First-principles data

- AgBaTeCl [P4/nmm], temperature: 300, bands: hse06, doping: 19: Boltzmann transport at a constant relaxation time (r2SCAN's bands fitted to HSE06's, with spin-orbit coupling) Seebeck coefficient with 10¹⁹ holes per cm³ at 300 K from the bands alone 294 μV/K, conductivity mass with 10¹⁹ holes per cm³ at 300 K 0.74 mₑ, complexity factor with 10¹⁹ holes per cm³ at 300 K 1.5, peak power factor with holes at 300 K for 10 fs 6.1 μW/(cm K²), peak power factor with holes at 300 K for 10 fs along the best axis 8.3 μW/(cm K²), ratio of the best axis's peak power factor with holes at 300 K to the worst axis's at that doping 4.2
- BeICl [C2/c], temperature: 300, bands: hse06, doping: 19: Boltzmann transport at a constant relaxation time (r2SCAN's bands fitted to HSE06's, with spin-orbit coupling) Seebeck coefficient with 10¹⁹ holes per cm³ at 300 K from the bands alone 318 μV/K, conductivity mass with 10¹⁹ holes per cm³ at 300 K 1.18 mₑ, complexity factor with 10¹⁹ holes per cm³ at 300 K 1.0, peak power factor with holes at 300 K for 10 fs 5.6 μW/(cm K²), peak power factor with holes at 300 K for 10 fs along the best axis 8.9 μW/(cm K²), ratio of the best axis's peak power factor with holes at 300 K to the worst axis's at that doping 1000
- MoSe2 [P-6m2], temperature: 300, bands: hse06, doping: 19: Boltzmann transport at a constant relaxation time (r2SCAN's bands fitted to HSE06's, with spin-orbit coupling) Seebeck coefficient with 10¹⁹ holes per cm³ at 300 K from the bands alone 327 μV/K, conductivity mass with 10¹⁹ holes per cm³ at 300 K 0.84 mₑ, complexity factor with 10¹⁹ holes per cm³ at 300 K 1.8, peak power factor with holes at 300 K for 10 fs 9.3 μW/(cm K²), peak power factor with holes at 300 K for 10 fs along the best axis 11.1 μW/(cm K²), ratio of the best axis's peak power factor with holes at 300 K to the worst axis's at that doping 1.9
- anti-litharge copper monoiodide, temperature: 300, bands: hse06, doping: 19: Boltzmann transport at a constant relaxation time (r2SCAN's bands fitted to HSE06's, with spin-orbit coupling) Seebeck coefficient with 10¹⁹ holes per cm³ at 300 K from the bands alone 201 μV/K, conductivity mass with 10¹⁹ holes per cm³ at 300 K 0.50 mₑ, complexity factor with 10¹⁹ holes per cm³ at 300 K 0.90, peak power factor with holes at 300 K for 10 fs 2.5 μW/(cm K²), peak power factor with holes at 300 K for 10 fs along the best axis 2.8 μW/(cm K²), ratio of the best axis's peak power factor with holes at 300 K to the worst axis's at that doping 1.4
- Au3TaTe4 [P-43m], temperature: 300, bands: hse06, doping: 19: Boltzmann transport at a constant relaxation time (r2SCAN's bands fitted to HSE06's, with spin-orbit coupling) Seebeck coefficient with 10¹⁹ holes per cm³ at 300 K from the bands alone 225 μV/K, conductivity mass with 10¹⁹ holes per cm³ at 300 K 0.37 mₑ, complexity factor with 10¹⁹ holes per cm³ at 300 K 1.9, peak power factor with holes at 300 K for 10 fs 4.8 μW/(cm K²), peak power factor with holes at 300 K for 10 fs along the best axis 4.8 μW/(cm K²), ratio of the best axis's peak power factor with holes at 300 K to the worst axis's at that doping 1.0